Calculations on orthorhombic Sc2TiPd3 [Cmmm] with r2SCAN yield a lattice constant a of 4.542 angstrom, a b of 14.32 angstrom, a c lattice constant of 3.195 angstrom, a volumetric mass density of 7.305 g/cm³ and a mean nearest-neighbour (NN) spacing of 2.703 angstrom.
Calculations on tetragonal MgZr2Sn [I4/mmm] with r2SCAN yield a lattice constant a of 4.363 angstrom, a c lattice constant of 9.109 angstrom, a volumetric mass density of 6.235 g/cm³ and a mean nearest-neighbour (NN) spacing of 3.085 angstrom.